First-principles data

According to r2SCAN, a Zn atom (bonded to 4 O; to 5 O without the defect; 3.06 Å from the defect) at an O vacancy (charge +2; the missing O was bonded to 2 In and 1 Ga; nearest metals Ga at 2.4 Å, In at 2.5 Å, In at 2.5 Å, Ga at 3.0 Å and Zn at 3.1 Å) in a-InGaZnO₄ (remark: not checked against measurements; a learned potential made the glass; without the cell's charged background, about 0.2 eV higher per unit of positive charge; with the core hole its sign may differ) has an initial-state zinc 1s core-electron binding energy minus its mean value in the film without defects of -0.11 eV and a defect-induced initial-state shift in the Zn 1s binding energy of the same atom of 0.09 eV.
According to r2SCAN, a Zn atom (bonded to 4 O; 3.63 Å from the defect) at an O vacancy (charge +2; the missing O was bonded to 2 In and 1 Zn; nearest metals In at 2.3 Å, In at 2.4 Å, Zn at 2.8 Å, In at 2.8 Å and In at 3.1 Å) in amorphous 2:1:2 indium-gallium-zinc oxide (remark: not checked against measurements; a learned potential made the glass; without the cell's charged background, about 0.2 eV higher per unit of positive charge; with the core hole its sign may differ) has an initial-state zinc 1s core-electron binding energy minus its mean value in the film without defects of 0.31 eV and a defect-induced initial-state shift in the Zn 1s binding energy of the same atom of -0.03 eV.
At the r2SCAN level, a Zn atom (bonded to 5 O; 3.71 Å from the defect) at an O vacancy holding one H (charge -1; as H on metal; the missing O was bonded to 2 Ga and 1 Zn; nearest metals Ga at 1.8 Å, Zn at 1.9 Å, Ga at 2.7 Å, Ga at 3.1 Å and Ga at 3.4 Å) in amorphous 1:1:4 indium-gallium-zinc oxide (remark: not checked against measurements; a learned potential made the glass; it may ionize in a larger cell; metals trap two of the electrons, and in HSE06 such forms are almost never as stable as charge +1; without the cell's charged background, about 0.2 eV higher per unit of positive charge; with the core hole its sign may differ) shows an initial-state zinc 1s core-electron binding energy minus its mean value in the film without defects of -0.47 eV and a defect-induced initial-state shift in the Zn 1s binding energy of the same atom of 0.11 eV.
At the r2SCAN level, a Zn atom (bonded to 4 O; 3.69 Å from the defect) at an O vacancy holding one H (charge +1; as H on metal; the missing O was bonded to 2 Ga and 2 Zn; nearest metals Zn at 1.6 Å, Zn at 1.9 Å, Ga at 3.1 Å, Zn at 3.1 Å and Ga at 3.2 Å) in amorphous GaZnO_x (Ga/Zn = 1/1) (remark: not checked against measurements; a learned potential made the glass; includes a lasting rearrangement of the glass; without the cell's charged background, about 0.2 eV higher per unit of positive charge; with the core hole its sign may differ) shows an initial-state zinc 1s core-electron binding energy minus its mean value in the film without defects of -0.32 eV and a defect-induced initial-state shift in the Zn 1s binding energy of the same atom of 0.02 eV.
According to r2SCAN, a Zn atom (bonded to 4 O; 3.86 Å from the defect) at interstitial H (charge -1; as H on metal; nearest metals In at 1.8 Å, Zn at 1.9 Å, In at 2.7 Å, Zn at 2.8 Å and Zn at 3.6 Å) in amorphous In-Ga-Zn oxide (In:Ga:Zn = 5:1:3) (remark: not checked against measurements; a learned potential made the glass; usually not the lowest form at this charge; without the cell's charged background, about 0.2 eV higher per unit of positive charge; with the core hole its sign may differ) has an initial-state zinc 1s core-electron binding energy minus its mean value in the film without defects of -0.09 eV and a defect-induced initial-state shift in the Zn 1s binding energy of the same atom of -0.06 eV.
According to r2SCAN, a Zn atom (bonded to 4 O; 2.92 Å from the defect) at interstitial H (charge -1; as a hydroxyl; nearest metals Zn at 2.5 Å, In at 2.6 Å, In at 2.6 Å, Zn at 2.9 Å and Ga at 3.0 Å) in amorphous In-Ga-Zn oxide (In:Ga:Zn = 2:2:1) (remark: not checked against measurements; a learned potential made the glass; metals trap two of the electrons, and in HSE06 such forms are almost never as stable as charge +1; includes a lasting rearrangement of the glass; without the cell's charged background, about 0.2 eV higher per unit of positive charge; with the core hole its sign may differ) has an initial-state zinc 1s core-electron binding energy minus its mean value in the film without defects of -0.20 eV and a defect-induced initial-state shift in the Zn 1s binding energy of the same atom of 0.17 eV.
According to r2SCAN, a Zn atom (bonded to 4 O; to 5 O without the defect; 3.66 Å from the defect) at an O vacancy holding two H (charge +2; as one H on metal and a hydroxyl; the missing O was bonded to 1 In and 3 Zn; nearest metals Zn at 1.8 Å, In at 2.0 Å, Zn at 2.4 Å, Zn at 2.4 Å and In at 3.6 Å) in amorphous 5:1:6 indium-gallium-zinc oxide (remark: not checked against measurements; a learned potential made the glass; includes a lasting rearrangement of the glass; without the cell's charged background, about 0.2 eV higher per unit of positive charge; with the core hole its sign may differ) has an initial-state zinc 1s core-electron binding energy minus its mean value in the film without defects of -0.16 eV and a defect-induced initial-state shift in the Zn 1s binding energy of the same atom of -0.05 eV.
At the r2SCAN level, a Zn atom (bonded to 5 O; to 4 O without the defect; 2.54 Å from the defect) at interstitial H (charge +1; as a hydroxyl; nearest metals Zn at 2.3 Å, Zn at 2.3 Å, Zn at 2.5 Å, In at 2.6 Å and In at 2.7 Å) in amorphous In-Ga-Zn oxide (In:Ga:Zn = 3:1:2) (remark: not checked against measurements; a learned potential made the glass; without the cell's charged background, about 0.2 eV higher per unit of positive charge; with the core hole its sign may differ) shows an initial-state zinc 1s core-electron binding energy minus its mean value in the film without defects of -0.09 eV and a defect-induced initial-state shift in the Zn 1s binding energy of the same atom of 0.01 eV.